| Formula | Space group | Theory | Depth of the other spin channel's band edge below the valence band maximum [eV] | Absolute difference between majority- and minority-spin CBM energies [eV] |
|---|---|---|---|---|
| trigonal Cl7 Mo3 S1 | P3m1, #156 | r²SCAN+U+rVV10 | 0.39 | 0.02 |
| CsLiPu2S4 | Cmcm | r²SCAN+rVV10 | 1.76 | 0.91 |